{"formula": "trigonal ScNb₃C₂P₂", "sg": "P3m1", "case": "+1% [11̄00] uniaxial strain", "xc": "r2SCAN meta-GGA", "average strain perpendicular to the loading direction [%]": -0.246}
{"formula": "orthorhombic TiVCr₂N₄", "sg": "Pmmm", "xc": "OFR2", "remark": "doubtful", "net magnetic moment μ [μ_B/atom]": 0.50}